{"formula": "clean Ru(0001) surface", "case": "surface Ru atom (bonded to H and 9 Ru; level with the adsorbate-free surface's top heavy atom) beside intact adsorbed 2,2,6,6-tetramethyl-3,5-heptanedione (enol), at a coverage of 0.63/nm²", "xc": "r2SCAN on r2SCAN+rVV10 geometries", "ground-state partial charge on Ru from Bader analysis [e]": 0.02, "QTAIM charge of Ru in the presence of the core hole, including the hole's charge [e]": -0.26}